AuY4Te3 [R-3m, #166], temperature: 300, mass of: Au, mass: 127.6 by Boltzmann equation in r2SCAN+rVV10, with Au's mass set to 127.6 -> mean width of the phonons, as a share of their frequency, at 300 K by the Boltzmann equation in r2SCAN, with one element's mass changed 1.48 %, share of the lattice thermal conductivity that is tunnelling between modes at 300 K by the Boltzmann equation in r2SCAN, with one element's mass changed 6.90 %, share of the heat-carrying phonons' scattering that is by four-phonon collisions at 300 K by the Boltzmann equation in r2SCAN, with one element's mass changed 11.2 %, free path beyond which half of the heat is carried at 300 K by the Boltzmann equation in r2SCAN, with one element's mass changed 17.2 nm
CdSnF6 [R-3] by HSE06 -> calculated least direct gap 6.25 eV
AlSr2SbO6 [I4/m, #87] by r2SCAN+rVV10 -> volume 11.6 Å³/atom
samarium(III) telluride (Sm2Te3) [Pnma, #62] by Boltzmann equation in the hybrid HSE06 -> share of the lattice thermal conductivity that is tunnelling between modes at 300 K by the Boltzmann equation in HSE06 11.58 %, mean width of the phonons, as a share of their frequency, in HSE06 at 300 K 1.3 %
B2CS [I-42d, #122] by AMSET without the carriers' screening of phonons (r2SCAN's bands fitted to HSE06's, with spin-orbit coupling) -> share of polar phonons in the pure crystal's scattering of electrons at 900 K 62 %, ratio of the best axis's peak power factor with electrons at 900 K by AMSET to the worst axis's at that doping 6.1, peak power factor with electrons at 900 K by AMSET along the best axis 52.2 μW/(cm K²), conductivity with 10¹⁹ electrons per cm³ at 900 K by AMSET 82 S/cm, mobility with 10¹⁹ electrons per cm³ at 900 K by AMSET 51 cm²/(V s)
HfMgLi2S4 [C2/m, #12] by r2SCAN+rVV10 -> volume 17.5 Å³/atom
Cu6DyNaO8 [Pm-3, #200] by r2SCAN+U -> bulk modulus 164 GPa
Pb2Ag3Cl7 [Cmc2_1, #36] by HSE06 -> calculated band gap 3.68 eV
wolframite indium tantalate [P2/c, #13] by r2SCAN -> density 8.22 g/cm³, energy above competing phases -59 meV/atom, cohesive energy 6.22 eV/atom
BiMnBaF [P4/nmm, #129], gap: HSE06, wavelength: 193, thickness: 500 by r2SCAN -> calculated Kane energy of the transition across the least direct gap 1.63 eV
TlFeF6 [R-3] by HSE06 -> formation energy -2.26 eV/atom
FeYBa2O5 [P2_1/c, #14] by r2SCAN+U -> bulk modulus 79 GPa
RbCuZrTe3 [P21/m] by HSE06 -> lattice thermal conductivity in its best direction at 300 K by the Boltzmann equation in HSE06 1.41 W/(m K), rise in the lattice thermal conductivity in HSE06 at 300 K with one isotope of each element 0.44 %
Sc2Te [Pnma, #62] by r2SCAN+rVV10, from the optical spectrum -> plasma energy of the free electrons 1.52 eV
Hg2GeSe4 [I-4, #82], gap: own, wavelength: 589, thickness: 500 by r2SCAN with independent particles and r2SCANh's gap -> spread of the onset of absorption between polarisations 0.08 eV, absorption coefficient at 589 nm 6.14 per μm, limiting solar efficiency of a film 500 nm thick 31.5 %, electronic permittivity by independent particles 8.57
V4CaO6 [C2/c, #15] by r2SCAN+U -> volume 10.4 Å³/atom
Ga2Sc7Te2 [Imm2, #44] by r2SCAN+rVV10 -> shear modulus 43 GPa, Young's modulus 107 GPa
Bi2Sn5In2 [C2/m, #12] by r2SCAN+rVV10 -> plasma frequency along a 6.15 eV, plasma frequency along b 6.57 eV, plasma frequency along c 7.19 eV, highest plasma frequency of any direction 7.44 eV
In2Mg5Ba [Immm, #71] by r2SCAN -> net magnetic moment 0.00 μB/atom
Ba2PtAl [R3m] by PBEsol -> bulk modulus 18 GPa
sodium ferrate(IV) (Na4FeO4) [P-1, #2] by r2SCAN+U -> shear modulus 30 GPa, Young's modulus 77 GPa
Al2GeTe [I-42d, #122] by AMSET without the carriers' screening of phonons (r2SCAN's bands fitted to HSE06's, with spin-orbit coupling) -> mobility of electrons at 600 K by AMSET 98 cm²/(V s), peak power factor with electrons at 600 K by AMSET 31.1 μW/(cm K²), Seebeck coefficient with 10¹⁹ electrons per cm³ at 600 K by AMSET -370 μV/K, peak figure of merit with electrons at 600 K for an assumed lattice 1.06, mobility of electrons at 600 K by AMSET along the second-best axis 106 cm²/(V s), rate at which polar phonons scatter electrons in the pure crystal at 600 K 40.5 per ps
cubic perovskite barium zirconate by G0W0 with spin-orbit coupling -> calculated band gap 5.12 eV; vs experiment: band gap 5.3 eV (cubic perovskite)
PbBa2TeO6 [C2/m, #12] by HSE06, of the electrons alone, at long wavelengths -> birefringence 0.035, refractive index 2.084
CuZr2Sb3 [P-4m2, #115], compare: mixture by LDA against the same mixture relaxed again -> energy in LDA above the mixture of its competing phases 68 meV per atom
AlGaN2 [P3m1, #156] by AMSET without the carriers' screening of phonons (r2SCAN's bands fitted to HSE06's, with spin-orbit coupling) -> share of polar phonons in the pure crystal's scattering of holes at 600 K 86 %, ratio of the best axis's peak power factor with holes at 600 K by AMSET to the worst axis's at that doping 1.6, peak power factor with holes at 600 K by AMSET along the best axis 12.4 μW/(cm K²), conductivity with 10¹⁹ holes per cm³ at 600 K by AMSET 10 S/cm, mobility with 10¹⁹ holes per cm³ at 600 K by AMSET 7 cm²/(V s)
defect chalcopyrite cadmium gallium telluride [I-4, #82] by TASK -> calculated excess of the least direct gap over the band gap in TASK 0.00 eV
Nb2SnZnO8 [C2/c, #15] by r2SCAN -> density 6.02 g/cm³, cohesive energy 5.81 eV/atom
Ga2Sr2S5 [Pbca, #61] by r2SCAN -> shear modulus 25 GPa, Young's modulus 63 GPa
RuMg2Ge [P6_3/mmc, #194] by phonons alone in PBEsol, at 300 K -> mean free path of electrons at 300 K 4.1 nm
(110) Mn2WB4 surface [Immm, #71] by r2SCAN -> surface energy 2.04 J/m2
Sn3Sr14As12 [R3, #146] by derived from HSE06, and from the Bethe-Salpeter equation (on r2SCAN's bands, from G0W0's gap), with any spin-orbit correction -> photon energy of the first bright exciton, with its try's spin-orbit shift 1.63 eV